alpha-gallium nitride, molybdenum-for-gallium substitution, in its lowest form at each charge by r²SCAN (remark: not checked against measurements) → lowest principal elastic dipole moment at charge +2 and EF = Ev (positive sign: defect expands the lattice) 1.6 eV, elastic dipole P_mid (intermediate eigenvalue, positive for outward expansion of the crystal), charge +2, EF = VBM 9.6 eV, largest eigenvalue of the defect force-dipole tensor at charge +2, with the Fermi level at the valence band edge (positive when the defect expands the lattice) 11.0 eV
orthorhombic platinum dibismuthide, r2SCAN structure, axes a < b < c by r²SCAN + Boltzmann transport with a constant mean free path (remark: not checked against measurements; without dispersion, so weakly bound layers or chains may lie too far apart) → orbital contribution to the transverse MR ratio (3-axis avg., B·λ = 100 T·nm) 4.7 %, orbital contribution to the transverse MR ratio (3-axis avg., B·λ = 1000 T·nm) 120 %, orbital LMR at B × MFP = 100 T nm (mean of three axes) 2.0 %, orbital LMR at B × MFP = 1000 T nm (mean of three axes) 26 %
vitreous Zr2Al2O7, reaction Zr-O + H2O → Zr-OH + H-O of one molecule with one Zr-O bond, mean over 2 typical bonds by r²SCAN+rVV10 (remark: barely checked against measurements; a learned potential made the glass; probably about 0.2 eV too low, to judge by coupled cluster on molecules; the search is unsure in glasses with a metal; many such bonds gave no path; the molecule may have easier ways to react; at some sites the attacked bond doesn't fully break; a higher saddle may lie on the way; at some sites a higher saddle may lie on the way) → relative TS energy ΔETS (w.r.t. the gas-phase reactant and guest-free glass) 1.99 eV
antipolar o-HfO2 (Pbca) with 3.12% Mg cation substitution compensated by 1.56% vacancies on the O sublattice, clamped to the polar phase's (111) plane at +2% biaxial strain, in its own lowest orientation, one quasi-random Hf31MgO63 cell by HSE06 on r²SCAN+rVV10 geometries (remark: not checked against measurements) → calculated Eg (counting any defect levels) 5.45 eV